Simulation summary

Task: estimate the r2SCAN+rVV10, for one domain at 0 K result for Na2BiCuCl6 [R3].
Answer: magnitude of d33 along [001] 17.3 pC/N

Q: What does a symmetry test for piezoelectricity give for Sr2BiScO6 [R-3]?
A: The magnitude of d33 along [001] is 0.0 pC/N, the maximum thickness-mode coupling k_t² for longitudinal bulk acoustic waves is 0.0 %, the d33,max is 0.0 pC/N, the highest longitudinal piezoelectric stress constant is 0.00 C/m2, the maximum e31,f is 0.00 C/m2 and the maximum longitudinal piezoelectric voltage coefficient is 0 mV m/N.

Q: What does a symmetry test for piezoelectricity give for rhombohedral NaAsF6?
A: The magnitude of d33 along [001] is 0.0 pC/N, the maximum thickness-mode coupling k_t² for longitudinal bulk acoustic waves is 0.0 %, the d33,max is 0.0 pC/N, the highest longitudinal piezoelectric stress constant is 0.00 C/m2, the maximum e31,f is 0.00 C/m2 and the maximum longitudinal piezoelectric voltage coefficient is 0 mV m/N.

Task: estimate the r2SCAN, for one domain at 0 K result for Ag1 Na1 Nb2 O6 [R3].
Answer: magnitude of d33 along [001] 12.6 pC/N

Task: estimate the PBEsol, for one domain at 0 K result for KHoTi2O6 [Pmc21].
Answer: magnitude of d33 along [001] 16.5 pC/N

Q: What does r2SCAN, for one domain at 0 K give for Hf1 O4 Ti1 [Cmm2]?
A: The magnitude of d33 along [001] is 11.1 pC/N.

Q: What does r2SCAN+rVV10, for one domain at 0 K give for Ca1 La1 Li1 N2 [P3m1]?
A: The magnitude of d33 along [001] is 25.0 pC/N.

Task: estimate the r2SCAN, for one domain at 0 K result for As1 F12 Na2 Sb1 [P312].
Answer: magnitude of d33 along [001] 0.0 pC/N

Task: estimate the PBEsol, for one domain at 0 K result for NaTaO3 [R3c].
Answer: magnitude of d33 along [001] 27.8 pC/N

Task: estimate the r2SCAN, for one domain at 0 K result for Li5 Nb5 O24 W3 [R3].
Answer: magnitude of d33 along [001] 9.4 pC/N

Task: estimate the a symmetry test for piezoelectricity result for Li4 Na5 S12 Ta3 [P2/c].
Answer: magnitude of d33 along [001] 0.0 pC/N, maximum thickness-mode coupling k_t² for longitudinal bulk acoustic waves 0.0 %, d33,max 0.0 pC/N, highest longitudinal piezoelectric stress constant 0.00 C/m2, maximum e31,f 0.00 C/m2 and maximum longitudinal piezoelectric voltage coefficient 0 mV m/N

Q: What does r2SCAN, for one domain at 0 K give for Li1 Mg1 P3 Zn3 [Cm]?
A: The magnitude of d33 along [001] is 0.7 pC/N.

Task: estimate the r2SCAN, for one domain at 0 K result for O3 Ra1 Si1 [Cmc2_1].
Answer: magnitude of d33 along [001] 1.5 pC/N

Q: What does r2SCAN, for one domain at 0 K give for NaDyTi2O6 [R3]?
A: The magnitude of d33 along [001] is 23.2 pC/N.

Q: What does r2SCAN, for one domain at 0 K give for O4 S3 Sm4 [Amm2]?
A: The magnitude of d33 along [001] is 0.0 pC/N.

Task: estimate the a symmetry test for piezoelectricity result for Ca2 Mg1 O6 Te1 [R-3].
Answer: magnitude of d33 along [001] 0.0 pC/N, maximum thickness-mode coupling k_t² for longitudinal bulk acoustic waves 0.0 %, d33,max 0.0 pC/N, highest longitudinal piezoelectric stress constant 0.00 C/m2, maximum e31,f 0.00 C/m2 and maximum longitudinal piezoelectric voltage coefficient 0 mV m/N

Task: estimate the r2SCAN, for one domain at 0 K result for huntite-type YGa3(BO3)4.
Answer: magnitude of d33 along [001] 0.0 pC/N

Q: What does r2SCAN+rVV10, for one domain at 0 K give for Br4 Li2 Mg1 [I-42m]?
A: The magnitude of d33 along [001] is 0.0 pC/N.

Task: estimate the r2SCAN, for one domain at 0 K result for Ba1 Ga2 O3 S1 [Imm2].
Answer: magnitude of d33 along [001] 3.3 pC/N

Q: What does r2SCAN, for one domain at 0 K give for Ge2 O9 Sr2 Te1 [I222]?
A: The magnitude of d33 along [001] is 0.0 pC/N.

Task: estimate the r2SCAN, for one domain at 0 K result for I1 K1 O3 [P1].
Answer: magnitude of d33 along [001] 22.3 pC/N

Task: estimate the r2SCAN+rVV10, for one domain at 0 K result for CsIO2F2 [Pca21].
Answer: magnitude of d33 along [001] 20.6 pC/N

Q: What does a symmetry test for piezoelectricity give for Co1 H6 Na3 [R-3]?
A: The magnitude of d33 along [001] is 0.0 pC/N, the maximum thickness-mode coupling k_t² for longitudinal bulk acoustic waves is 0.0 %, the d33,max is 0.0 pC/N, the highest longitudinal piezoelectric stress constant is 0.00 C/m2, the maximum e31,f is 0.00 C/m2 and the maximum longitudinal piezoelectric voltage coefficient is 0 mV m/N.

Task: estimate the r2SCAN, for one domain at 0 K result for Li2CdSiO4 [Pmn21].
Answer: magnitude of d33 along [001] 9.4 pC/N